Calculations on cadmium diarsenide (space group Aea2, no. 41) (temperature: 300, bands: hse06, carriers: holes, doping: 19) with strained cells' levels (r2SCAN, without spin-orbit coupling) yield a valence-band deformation potential of 1.3 eV.

Calculations on ordered Hg<sub>0.5</sub>Zn<sub>0.5</sub>Te (space group I-42d, no. 122) with strained cells' levels (r2SCAN, without spin-orbit coupling) yield a valence-band deformation potential of 2.6 eV.